First-principles data

Q: What does r2SCAN give for NiSnC (F-43m)?
A: The lowest optical phonon frequency at Γ (imaginary shown as negative) is -178.6 cm^-1.